DFT results

crystal	symmetry	system	theory	remark	result
HfO$_{4}$Si	#141	F–N defect pair ($\mathrm{F_{O}}$–$\mathrm{N_{O}}$), lowest-energy configuration for each charge state	DD-r2SCAN	the pair may not be bound; not checked against measurements	lowest principal elastic dipole moment at charge +2 and E$_{F}$ = E$_{v}$ (positive sign: defect expands the lattice) -1.5 eV; middle principal elastic dipole moment at charge +2, Fermi level at VBM (sign convention: positive expands the crystal) 5.9 eV; largest principal value of the elastic dipole tensor in charge state +2 with the Fermi level at the VBM (positive for lattice expansion) 12.8 eV
a-InGaO (In:Ga = 1:5)	-	O atom (neighbours Ga at 1.89 Å (which has 4 O), Ga at 1.90 Å (4 O), Ga at 2.02 Å (4 O); 1.98 Å from the defect) at an O vacancy (charge 0; the missing O was bonded to 3 Ga; nearest metals Ga at 1.5 Å, Ga at 1.7 Å, Ga at 1.9 Å, Ga at 3.6 Å and Ga at 3.6 Å)	r2SCAN	such values missed their lab check; a learned potential made the glass	¹⁷O C_Q 4.63 MHz; electric-field-gradient (EFG) asymmetry η 0.63
freestanding ZrO$_{2}$ membrane with (101) faces and 6 cation layers, derived from the tetragonal P42/nmc polymorph	-	indexed on a 3.6 × 3.6 × 5.2 Å cell, with 2 H2O taken up on each face, doped with 2 N for O and 1 O vacancy per 45 Å² cell, dopants in the outermost cation layer	one-shot HSE06 on r2SCAN+rVV10 orbitals and geometries	not checked against measurements	dissolution energy of N from NH$_{3}$ with formation of H$_{2}$O 1.125 eV per N
polar o-HfO$_{2}$ with 6.25% of the cations replaced by Nd and 1.56% of the O sites left vacant as compensation	-	Hf$_{30}$Nd$_{2}$O$_{63}$ SQS supercell, one configuration, matched to the polar phase's (111) plane at +2% biaxial strain, own lowest-energy orientation	PBEsol	not checked against measurements	energy above the polar Pca2_1 film 0.0 meV per formula unit
O-site vacancy at the (010)-plane 180° domain wall in Pca2₁ orthorhombic HfO$_{2}$	-	with the tetragonal pattern kept and the polar layers in register, at -2% biaxial strain across the polar axis, charge 0, defect at (0.25, 0.75, 0.25) of the non-polar parent's cell, 3-fold O site, one defect per 52 Å² of wall, wall moving with oxygen staying in its cation tetrahedron	r2SCAN+rVV10	not checked against measurements	E$_{b}$ (wall step through the defect, easier direction) 0.063 eV; domain-wall step barrier through the defect, harder direction 0.063 eV; maximum cumulative energy rise as the domain wall passes the defect, easier direction 0.230 eV; overall energy barrier for the domain wall to pass the defect, harder direction 0.231 eV; energy barrier for moving the defect-free domain wall over the same wall area 0.163 eV
N$_{2}$H$_{4}$ on clean hexagonal La$_{2}$O$_{3}$(0001)	-	coverage 0.83 × 10¹⁴ cm⁻², molecular state	HSE06-D3//r2SCAN+rVV10	-	electronic adsorption energy ΔE$_{ads}$, exothermic negative -0.91 eV
a-SiO$_{2}$ terminated by OH at an areal density of 4.1 nm⁻²	-	loss peak (mostly the bend of OH bonded to Hf and Si) in the infrared difference spectrum (after less before, reacting groups only, field normal to the surface, 20 cm-1 line width) of the step O-H* + O-HfBr3* → (O)2HfBr2* + HBr (earlier: HfBr4 binds at O-H and loses Br as HBr), simulation cell of 1.5 nm²	r2SCAN+rVV10	such values missed their lab check in r2SCAN+rVV10; one small patch, and a learned potential made the glass; the product may have lower forms	harmonic vibrational wavenumber ν̃ 1205 cm-1
Al$_{2}$Cu	#140	vacancy-mediated migration of Y, substitutional on the Al site, paired with an Al vacancy, chemical potentials limited by the elemental phases or spontaneous vacancy formation, competing compounds neglected	RPBE on r2SCAN geometries	the same calculation in r2SCAN missed its lab check; an upper bound; diffusion in real samples may be far faster	diffusion activation energy at the equilibrium vacancy concentration under Cu-rich conditions 1.64 eV; diffusion activation energy at the equilibrium vacancy concentration under Al-rich conditions 1.86 eV
non-polar orthorhombic (Pbcn) HfO2 with Y on 6.25% of the cation sites and W on 3.12% of the cation sites	-	stress-free, one quasi-random Hf29Y2WO64 cell	r2SCAN+rVV10	not checked against measurements	short lattice constant of the pseudocubic cell 4.921 angstrom; intermediate pseudocubic lattice parameter 5.214 angstrom; longest edge of the pseudocubic cell 5.722 angstrom
MgSe$_{2}$Zn	#115	Bi dopant on a Se site, ordered alloy, at the chemical-potential limit that minimizes the defect formation energy, μ_Bi = 0 eV and μ_Se = -1.66 eV referenced to the elements	r2SCAN+rVV10 with HSE06 band edges	not checked against measurements	energy of formation for net charge +2 with the electron chemical potential at the VBM 0.64 eV; energy of formation for net charge +1 with the electron chemical potential at the VBM 0.91 eV; energy of formation for net charge 0 with the electron chemical potential at the VBM 1.91 eV; energy of formation for net charge -1 with the electron chemical potential at the VBM 3.74 eV; defect formation energy E^f for a mid-gap Fermi level 1.91 eV
Ru(0001) (clean)	-	band of the symmetric Ru-C stretch of CH3 bonded to three Ru (one mode per cell) at the reacting site after the step AlMe2(OiPr) → AlMe(OiPr)* + Me*, simulation cell of 1.0 nm²	rev-vdW-DF2	the product may have lower forms	mean internuclear distance r of the bonds taking part in the stretch 2.286 angstrom
F-43m InSb host with germanium incorporated at 1.56% of the antimony lattice positions (2.3×10²⁰ cm⁻³)	-	ordered doping with neutral centers, lattice parameters constrained to undoped r2SCAN+rVV10 values, excluding spin-orbit coupling	LAK on r2SCAN geometries	the same calculation in HSE06 missed its lab check	BM shift (undoped host, RBA, same hole density p) 0.270 eV; optical hole mass with E$_{F}$ shifted rigidly in the undoped host bands to give the same hole count 0.371 m_e; unscreened Drude plasma frequency of the pure host with equivalent rigid-band hole doping 0.916 eV
amorphous In-Ga-Zn oxide (In:Ga:Zn = 2:1:3)	-	O atom (bonded to 1 In, 1 Ga and 2 Zn; 3.45 Å from the defect) at two interstitial H from a split H2 (charge 0; as one H on metal and a hydroxyl; the metals nearest to either H are Zn at 1.7 Å, Zn at 1.8 Å, Zn at 2.2 Å, In at 2.6 Å and In at 2.8 Å)	r2SCAN	not checked against measurements; a learned potential made the glass; with the core hole its sign may differ	ΔE$_{B}$(O 1s, initial state) with respect to the pristine-film O average -0.06 eV; initial-state O 1s core-level binding energy shift relative to the same atom in the defect-free structure -0.03 eV
rhombohedral Sb$_{2}$Te$_{3}$	-	interstitial Au atom	r2SCAN+rVV10	-	net atomic charge of Au from Bader analysis, defect charge state +1 -0.18 e; net atomic charge of Au from Bader analysis, defect charge state -1 -0.41 e
vitreous Al$_{2}$SiO$_{5}$	-	reaction Al-O + HBr → Al-Br + H-O of one molecule with one Al-O bond, product of attack at the Al of one AlO4 unit, on a typical 1.75 Å bond whose leaving O was shared by 3 Al at 93° and 146° to it	r2SCAN+rVV10	a learned potential made the glass; other bonds change too; the molecule splits at another bond first	Al–O distance for the scissile bond (attacked to departing atom) 2.92 angstrom; Al–Br_mol distance at the attacked Al 2.30 angstrom; distance between the Br of the molecule and the transferred H 3.81 angstrom; distance between the leaving-group oxygen and the transferring hydrogen 0.99 angstrom
CSi	#186	wurtzite phase, under pure shear stress on the (0001) plane in the [2$\bar{1}$$\bar{1}$0] direction	r2SCAN	-	lowest Christoffel eigenvalue ρv² over all propagation directions at 28% shear strain 44.3 GPa
a-InGaZnO (In:Ga:Zn = 5:1:6)	-	O atom (bonded to 2 In, 1 Ga and 1 Zn; 3.11 Å from the defect) at an O vacancy holding one H (charge -1; as H on metal; the missing O was bonded to 4 In; nearest metals In at 1.5 Å, In at 2.1 Å, In at 2.2 Å, In at 2.5 Å and Zn at 3.7 Å)	LAK on r2SCAN geometries	such values missed their lab check; a learned potential made the glass; it may ionize in a larger cell; metals trap two of the electrons, and in HSE06 such forms are almost never as stable as charge +1	¹⁷O C_Q 2.34 MHz
initially bare VN(100) after substitution of 3.0 N per nm², each by 3 Cl	-	cell area 0.67 nm²	r2SCAN+rVV10	a rebuilt layer, which a real surface needn't reach; its electronic state is in doubt	number of cleaved back bonds in the supercell 3
diamond cubic Si	-	Zn–Na defect pair ($\mathrm{Zn_{Si}}$–$\mathrm{Na_{i}}$), charge 0, spin 1/2, about Cs symmetry, nucleus: Si with 4 Si at 2.33 to 2.35 Å, 3.86 Å from the atom with the most spin	PBEsol on HSE06 geometries	probably depends on the cell's size	Voronoi spin population of the atom 0.022 electrons
Al$_{2}$O$_{3}$ (amorphous, 7.2 surface OH per nm²)	-	surface Al atom (bonded to 4 O; 3.0 Å below the adsorbate-free surface's top heavy atom) beside the adsorbed product of the step O-H* + InMe3 → O-InMe2* + CH4, surface coverage 0.90 nm⁻²	PBEsol ΔSCF on r2SCAN+rVV10 geometries	its lab check passed, but had no case like this; one small patch, and a learned potential made the glass; the surface is metastable, as it has a lower form; its calibration, in a metal, may not carry over; the product may have lower forms	binding energy E$_{b}$ of the aluminum 2p3/2 level with respect to the vacuum level of the surface without adsorbates (calibrated to one measured line) 79.40 eV
Ti on a Co site at the Σ5 (310)[001] symmetric tilt grain boundary of CaF2-type CoSi$_{2}$	-	one impurity atom per 0.89 nm²	RPBE	not checked against measurements; a lower, rearranged form isn't counted; the solute relaxes over 1 Å off that site	segregation energy from its most stable form, off the lattice sites beside an empty Co site, in bulk CoSi2 (negative if bound) (most stable site) -1.77 eV
the gas-phase ligand exchange ScBr3 + SiCl(CH3)3 → ScBr2Cl + SiBr(CH3)3	-	-	PW6B95-D3(BJ)//ωB97X-D3(BJ)	not checked against measurements	molar reaction enthalpy Δ$_{r}$H at T = 298 K 4.8 kJ mol⁻¹
Co	#194	under uniaxial tension along [10$\bar{1}$1], all other stress components relaxed	RPBE	-	tensile Cauchy stress σ at a strain of 1% 2.36 GPa; tensile Cauchy stress σ at a strain of 2.5% 5.71 GPa; tensile Cauchy stress σ at a strain of 5% 10.8 GPa; tensile Cauchy stress σ at a strain of 6.2% 12.6 GPa; tensile Cauchy stress σ at a strain of 6.6% 12.8 GPa; tensile Cauchy stress σ at a strain of 7.1% 12.7 GPa
a-InGaZnO (In:Ga:Zn = 2:1:1)	-	Ga atom (neighbours O at 1.91, 1.93, 1.95 and 2.05 Å; H at 1.59 Å; nearest metal Ga at 3.00 Å; 1.59 Å from the defect) at an O vacancy holding one H (charge -1; as H on metal; the missing O was bonded to 1 In, 1 Ga and 1 Zn; nearest metals Zn at 1.5 Å, Ga at 1.8 Å, In at 2.0 Å, Ga at 2.7 Å and Zn at 3.5 Å)	HSE06 on r2SCAN geometries	such values missed their lab check; a learned potential made the glass; the structure isn't a minimum in HSE06; it may ionize in a larger cell; metals trap two of the electrons, and in HSE06 such forms are almost never as stable as charge +1; the sign means little, as η is near 1	⁷¹Ga quadrupole coupling C_Q (eQV_zz/h) -16.3 MHz; electric-field-gradient (EFG) asymmetry η 0.90
a-GaZnO (Ga:Zn = 1:2)	-	O atom (bonded to 1 Ga and 2 Zn; 3.50 Å from the defect) at an O vacancy holding one H (charge -1; as H on metal; the missing O was bonded to 3 Ga; nearest metals Ga at 1.5 Å, Ga at 1.9 Å, Ga at 2.0 Å, Zn at 2.5 Å and Zn at 3.4 Å)	r2SCAN	such values missed their lab check; a learned potential made the glass; it may ionize in a larger cell; metals trap two of the electrons, and in HSE06 such forms are almost never as stable as charge +1	¹⁷O C_Q 5.78 MHz; electric-field-gradient (EFG) asymmetry η 0.27
entrance-channel complex of the gas-phase Zr(OH)$_{2}$Cl$_{2}$ + H$_{2}$O → Zr(OH)$_{3}$Cl + HCl protolysis	-	singlet spin state	r2SCAN-D4//ωB97X-D3(BJ)	not checked against measurements	relative enthalpy ΔH at 298 K (isolated reactants taken as zero) -61.6 kJ mol⁻¹
a-InZnO (In:Zn = 1:3)	-	Zn atom (bonded to 4 O; 3.96 Å from the defect) at interstitial H (charge -1; as a hydroxyl; nearest metals Zn at 2.4 Å, Zn at 2.9 Å, In at 2.9 Å, Zn at 2.9 Å and In at 3.0 Å)	r2SCAN	such values missed their lab check; a learned potential made the glass; it may ionize in a larger cell; metals trap two of the electrons, and in HSE06 such forms are almost never as stable as charge +1; includes a lasting rearrangement of the glass; the sign means little, as η is near 1	QCC C_Q for Zn-67 -16.8 MHz; electric-field-gradient (EFG) asymmetry η 0.94
a-InGaZnO$_{4}$ terminated by OH at an areal density of 6.9 nm⁻²	-	band of the Ga-O stretch of OH bonded to Ga and Mo (one mode per cell) at the reacting site after the step O-H* + MoO2Cl2 → O-MoO2Cl* + HCl, simulation cell of 1.2 nm²	rev-vdW-DF2	not checked against measurements; one small patch, and a learned potential made the glass; the product may have lower forms	I$_{IR}$ per cell (E ⊥ surface) 16 km/mol
subsurface P interstitial in Pd(111)	-	1.7 P/nm², most stable site at depth ≤ 2.15 Å	rev-vdW-DF2	this method missed its lab check on pure metals	energy of absorption per P atom from PH$_{3}$ gas with release of 3/2 H$_{2}$ gas (negative if exothermic) -2.13 eV; energy relative to adsorbed P -0.10 eV
near-interface V_O, amorphous SiO$_{2}$ on 1L MoS$_{2}$	-	2.5 Å into the amorphous SiO2 from interface 1, total charge 0, reaction: Si-Si + NH3 → Si-NH2 + H-Si	r2SCAN+rVV10	one path at one site in one model; not checked against measurements	formation energy of the initial state from the neutral site and gas-phase NH$_{3}$ -1.01 eV; relative energy of the transition state (zero: separated neutral site and NH$_{3}$ gas molecule) 0.33 eV; energy of the final state with respect to the neutral site plus free NH$_{3}$ -2.40 eV
tetragonal (P42/nmc) HfO2 with Sc on 6.25% of the cation sites and W on 3.12% of the cation sites	-	stress-free, one quasi-random Hf29Sc2WO64 cell	r2SCAN	the same calculation in r2SCAN+rVV10 missed its lab check; the tetragonal cell has distorted in this method	energy above the polar orthorhombic phase (Pca2_1) 64.5 meV per formula unit
the reaction SiH3N(CH3)2* → N(CH3)2* + SiH3* on Ru/Si-terminated CsCl-type RuSi(110) precovered with 12.3 O per nm²	-	0.97 nm² cell	rev-vdW-DF2	this method missed its lab check on clean surfaces' barriers; the surface itself rearranges; the layer rearranges into a lower form than its reference; an adsorbed state may be short-lived; it may split as it lands; counts from the reactant's rearranged layer; the top may be too high, as its layer is in a higher form than the reactant's; the search may have missed a lower arrangement of the layer; may include a further rebuilding of the surface	reaction barrier measured from the adsorbed reactant 1.98 eV